Simulation summary

C16 Zr2Ni, under uniaxial strain of +2.25% in the [110] direction, other dimensions fixed
functional: LAK
density of states within about 0.2 eV of the Fermi energy: 0.908 states/eV per atom